Computed values

With MACE-MPA-0 (machine-learned potential), we obtain for In₃B₂PAs₄ in Imm2 a θ_D from the mean sound velocity of 218.6 K.
With r²SCAN, we obtain for Zr2OsSi2 in C2/m a θ_D from the mean sound velocity of 451.9 K.
With PBEsol, we obtain for ordered Cd₀.₆Mg₀.₄Se in Imm2 a θ_D from the mean sound velocity of 199.2 K.
Calculations on ScRhPb in Pnma with PBEsol yield a θ_D from the mean sound velocity of 193.4 K.
With r²SCAN, we obtain for Sc₅Co₄Si in P4/mmm a θ_D from the mean sound velocity of 456.0 K.
Calculations on CaSnS3 in Cmcm (on the lattice of SrSnS3) with r²SCAN yield a θ_D from the mean sound velocity of 314.3 K.
With SevenNet-0 (machine-learned potential), we obtain for In₂AlAs₃ in Cm a θ_D from the mean sound velocity of 230.8 K.
Calculations on YS₂ in C2/m (lattice parameters set to LuS₂ values) with HSE06 yield a θ_D from the mean sound velocity of 356.6 K.
Calculations on ZnInPSe in R3m with N12 yield a θ_D from the mean sound velocity of 288.6 K.
Calculations on VCoGe in F-43m with PET-OMat-S (machine-learned potential) yield a θ_D from the mean sound velocity of 443.6 K.
With r²SCAN, we obtain for EuI₃O₉ in P2₁/c a θ_D from the mean sound velocity of 277.4 K.
Calculations on Mg2Ge2P3As in C2 with HSE06 yield a θ_D from the mean sound velocity of 375.3 K.